Formula & Symmetry & Theory & Electron-phonon resistivity at 300 K [uOhm cm] \\
\hline
Ge1 Ni2 Zn2 & P-3m1, trigonal & DFT (r2SCAN) & 9.3 \\